First-principles data

When ZrIr2Zn (P4/mmm, #123) is calculated with vdW-DF2, the density of states within about 0.2 eV of the Fermi level is 0.254 states/eV per atom. When Fe5Ni (P4/mmm) (-1.5% uniaxial strain along [001]) is calculated with HSE06 hybrid DFT (remark: not the ground state), the density of states within about 0.2 eV of the Fermi level is 0.413 states/eV per atom, the spin polarisation near the Fermi level is -46.32 %, the largest spin moment on one atom is 3.256 μB, the energy relative to the unstrained cell is 0.747 meV/atom and the uniaxial stress, positive in tension is -0.306 GPa. When Cr3Si-type Ti3Pt (+2% biaxial strain in the (111) plane, other dimensions held) is calculated with r2SCAN meta-GGA, the density of states within about 0.2 eV of the Fermi level is 1.232 states/eV per atom, the energy relative to the unstrained cell is 13.74 meV/atom and the mean in-plane stress, positive in tension is 6.617 GPa. When Ti4PdHg (P4/mmm, #123) (on the lattice of Zr4PdHg) is calculated with WC, the density of states within about 0.2 eV of the Fermi level is 1.105 states/eV per atom. When Ru2NiAl3 (P4/mmm, #123) is calculated with GGA-PBEsol, the density of states within about 0.2 eV of the Fermi level is 0.566 states/eV per atom. We ran r2SCAN+SOC on RbRaF6 (Pm-3, #200) (+2% uniaxial strain along [001]) and found that its density of states within about 0.2 eV of the Fermi level is 1.324 states/eV per atom, its energy relative to the unstrained cell is 0.314 meV/atom and its uniaxial stress, positive in tension is 0.197 GPa. When MnAu2Ga (Fm-3m) (+2.4% uniaxial strain along [110]) is calculated with r2SCAN meta-GGA, the density of states within about 0.2 eV of the Fermi level is 0.359 states/eV per atom, the mean Fermi velocity is 9.185 10⁵ m/s, the spin polarisation near the Fermi level is -21.06 % and the largest spin moment on one atom is 4.231 μB. When NiSi (P213) (on the lattice of NiGe) is calculated with HSE06 hybrid DFT (remark: doubtful: the average over energy may be far from the value at the Fermi level itself, and can even change the other way), the density of states within about 0.2 eV of the Fermi level is 0.254 states/eV per atom. When Nb6VZn (I4/mmm) is calculated with HSEsol, the density of states within about 0.2 eV of the Fermi level is 0.929 states/eV per atom. We ran GGA-PBEsol on Sr2CuO3 (Immm, #71) (+1% biaxial strain in the (010) plane) and found that its density of states within about 0.2 eV of the Fermi level is 0.119 states/eV per atom, its energy relative to the unstrained cell is 1.789 meV/atom and its mean in-plane stress, positive in tension is 1.979 GPa. We ran GGA-PBEsol on TiVC (P4/nmm, #129) (on the lattice of TiVN) and found that its density of states within about 0.2 eV of the Fermi level is 0.749 states/eV per atom, its Drude plasma energy (mean over directions) is 4.556 eV, its Drude plasma energy (in the basal plane) is 4.793 eV, its Drude plasma energy (along c) is 4.041 eV, its resistivity times mean free path, ρλ (mean over directions) is 8.184 10⁻¹⁶ Ω m² and its resistivity times mean free path, ρλ (in the basal plane) is 7.392 10⁻¹⁶ Ω m². We ran optB86b-vdW on InNiVBr6 (P312, #149) (remark: not the ground state) and found that its density of states within about 0.2 eV of the Fermi level is 0.709 states/eV per atom, its spin polarisation near the Fermi level is 47.08 % and its largest spin moment on one atom is 2.218 μB. We ran r2SCAN+D3(BJ) on Ti2SSeTe2 (P3m1) and found that its density of states within about 0.2 eV of the Fermi level is 0.600 states/eV per atom. We ran BEEF-vdW on HfRhAu2 (P4/mmm, #123) and found that its density of states within about 0.2 eV of the Fermi level is 0.944 states/eV per atom, its mean Fermi velocity is 2.424 10⁵ m/s, its shear modulus (Hill average) is 42.11 GPa, its Young's modulus (Hill average) is 116.2 GPa, its elastic constant C11 is 211.9 GPa and its elastic constant C12 is 132.3 GPa. When BaMg2AgGe (I4mm) is calculated with BEEF-vdW, the density of states within about 0.2 eV of the Fermi level is 0.451 states/eV per atom. When LaYPt2 (Amm2, #38) (+1.6% biaxial strain in the (001) plane) is calculated with optB88-vdW, the density of states within about 0.2 eV of the Fermi level is 0.664 states/eV per atom, the mean Fermi velocity is 4.889 10⁵ m/s, the energy relative to the unstrained cell is 5.147 meV/atom and the mean in-plane stress, positive in tension is 2.125 GPa. When Ca2Pd (I4/mcm) is calculated with GGA-PBEsol, the density of states within about 0.2 eV of the Fermi level is 0.565 states/eV per atom, the shear modulus (Hill average) is 19.48 GPa, the Young's modulus (Hill average) is 50.64 GPa, the elastic constant C11 is 75.43 GPa, the elastic constant C12 is 30.52 GPa and the elastic constant C13 is 26.45 GPa. We ran HSE06 hybrid DFT on CuAuSn (I4/mmm, #139) (+1.5% biaxial strain in the (001) plane) and found that its density of states within about 0.2 eV of the Fermi level is 0.254 states/eV per atom and its mean in-plane stress, positive in tension is 2.225 GPa. When NbSe4 (P4/mcc, #124) is calculated with GGA-PBEsol, the density of states within about 0.2 eV of the Fermi level is 0.265 states/eV per atom, the shear modulus (Hill average) is 37.51 GPa, the Young's modulus (Hill average) is 91.91 GPa, the elastic constant C11 is 124.8 GPa, the elastic constant C12 is 27.48 GPa and the elastic constant C13 is 15.73 GPa. We ran HSE06 hybrid DFT on GeSi6C (P3m1) and found that its density of states within about 0.2 eV of the Fermi level is 0.027 states/eV per atom. We ran DFT-LDA on MgZr3 (I4/mmm) (+1.5% biaxial strain in the (001) plane) (remark: doubtful: the average over energy may be far from the value at the Fermi level itself, and can even change the other way) and found that its density of states within about 0.2 eV of the Fermi level is 0.872 states/eV per atom. We ran HSE06 hybrid DFT on Ti3InC (Cmmm) (on the lattice of Ti3InN) and found that its density of states within about 0.2 eV of the Fermi level is 0.371 states/eV per atom. We ran GGA-PBEsol on Au5Cu (P-62m, #189) and found that its density of states within about 0.2 eV of the Fermi level is 0.302 states/eV per atom, its Drude plasma energy (mean over directions) is 8.224 eV, its Drude plasma energy (in the basal plane) is 8.206 eV, its Drude plasma energy (along c) is 8.260 eV, its resistivity times mean free path, ρλ (mean over directions) is 8.551 10⁻¹⁶ Ω m² and its resistivity times mean free path, ρλ (in the basal plane) is 8.463 10⁻¹⁶ Ω m². When Ba2RuRhPb2 (P-4m2) is calculated with BEEF-vdW, the density of states within about 0.2 eV of the Fermi level is 0.883 states/eV per atom, the shear modulus (Hill average) is 16.39 GPa, the Young's modulus (Hill average) is 41.94 GPa, the elastic constant C11 is 73.24 GPa, the elastic constant C12 is 29.49 GPa and the elastic constant C13 is 16.42 GPa. We ran HSE06 hybrid DFT on MoRu3 (I4/mmm, #139) and found that its density of states within about 0.2 eV of the Fermi level is 0.659 states/eV per atom and its mean Fermi velocity is 6.436 10⁵ m/s. When Sc3Ni2Zn (P4/mmm, #123) is calculated with HISS, the density of states within about 0.2 eV of the Fermi level is 0.402 states/eV per atom. When CaScAg2Pb2 (P-3m1, #164) is calculated with GGA-PBEsol, the density of states within about 0.2 eV of the Fermi level is 0.529 states/eV per atom, the shear modulus (Hill average) is 23.34 GPa, the Young's modulus (Hill average) is 61.15 GPa, the elastic constant C11 is 114.0 GPa, the elastic constant C12 is 54.62 GPa and the elastic constant C13 is 32.14 GPa. We ran MN15-L on infinite-layer LaNiO2 (-2% biaxial strain in the (100) plane) and found that its density of states within about 0.2 eV of the Fermi level is 0.148 states/eV per atom, its spin polarisation near the Fermi level is -30.54 % and its largest spin moment on one atom is 1.083 μB. We ran HISS on CrCoNi2 (P4/mmm, #123) (on the lattice of CrCoPt2) (remark: doubtful: it relaxed to a cell whose proportions differ from the given one's by over 8%) and found that its density of states within about 0.2 eV of the Fermi level is 0.243 states/eV per atom, its spin polarisation near the Fermi level is -29.89 % and its largest spin moment on one atom is 4.048 μB. When Zr2VCN (C2) is calculated with GGA-PBEsol, the density of states within about 0.2 eV of the Fermi level is 0.466 states/eV per atom, the shear modulus (Hill average) is 121.1 GPa, the Young's modulus (Hill average) is 306.9 GPa, the Poisson's ratio (Hill average) is 0.267, the longitudinal speed of sound in a polycrystal is 7.558 km/s and the transverse speed of sound in a polycrystal is 4.260 km/s. When Ra2ErMoO6 (Fm-3m, #225) is calculated with GGA-PBEsol, the density of states within about 0.2 eV of the Fermi level is 1.015 states/eV per atom, the spin polarisation near the Fermi level is -87.86 % and the largest spin moment on one atom is 2.642 μB. When Ti3Zn2Cd (Cmmm, #65) (on the lattice of Ti3Zn2Ga) is calculated with HSE06 hybrid DFT, the density of states within about 0.2 eV of the Fermi level is 0.428 states/eV per atom, the spin polarisation near the Fermi level is 5.99 % and the largest spin moment on one atom is 0.820 μB.